Computed values

Task: estimate the r2SCAN+rVV10 result for a freestanding (100)-oriented film of θ-phase Al2O3 (C2/m, 2 cation layers thick) (indexed on a 11.8 × 2.9 × 5.6 Å cell, bare) (remark: not checked against measurements).
Answer: surface stress f along the 2.90 Å cell axis (f > 0 for tension) 3.97 N/m, surface stress component perpendicular to the 2.90 Å axis (positive in tension) 2.27 N/m and abs. shear surface stress (along the 2.90 Å cell axis) 0.00 N/m